PET-OMat-S+D3(BJ) (machine-learned potential) run on tetragonal Sr₅MgN₂Sb₂ [I4/mmm] finished: heat of formation = -0.97 eV per atom
DFT (r2SCAN) run on rhombohedral VGaF₆ [R3̄], in the unit cell of NiGaF₆ finished: net magnetization = 0.25 μB/atom
optB88-vdW run on rhombohedral Cs₂PbGeBr₆ [R3̄], under 3 GPa pressure finished: volume = 34.2 Å^3/atom
DFT (PBEsol) run on tetragonal MgBeSe₂ [I4̄2d] finished: heat of formation = -0.97 eV per atom
DFT (r2SCAN) run on orthorhombic TiAl₂ [Cmcm] finished: intrinsic resistivity at 300 K = 34.0 uOhm cm
DFT (r2SCAN) run on tetragonal TiSi [P4/mmm], in the unit cell of TiAl finished: mean nearest-neighbor separation = 2.815 angstrom, average distance from the Si site to its 12 nearest neighbors = 2.832 angstrom
HSEsol+SOC run on cubic Ti₂WNi [Fm3̄m], under uniaxial strain of +1.5% in the [001] direction finished: volume = 14.2 Å^3/atom
PET-OMat-S (machine-learned potential) run on monoclinic Sc₂NbSiO₇ [Cm] finished: volume = 13.3 Å^3/atom
DFT (PBEsol) run on CaIrP [P-6m2] finished: lowest Γ-point phonon frequency excluding acoustic modes (imaginary reported as negative) = 137.8 cm-1
MS-B86bl run on AlB2-type NbB₂, strained +2.4% in shear between [112̄0] and [0001] finished: density of states N(E) averaged over approximately EF ± 0.2 eV = 0.337 states/eV per atom, mean Fermi speed = 8.356 10⁵ m/s, E_strained − E_unstrained = 3.911 meV/atom, shear stress τ = 5.574 GPa
DFT (PBEsol) run on trigonal K₆O₂Te [P3̄1m] finished: electron effective mass = 0.35 m_0
PET-OMAD-S (machine-learned potential) run on Zr3Zn [Pm-3n] finished: modulus of rigidity (Hill average) = 43.29 GPa, VRH-averaged elastic modulus E = 113.4 GPa, C11 = 184.8 GPa, C12 = 56.33 GPa, C44 = 33.09 GPa, Hill-averaged Poisson ratio = 0.309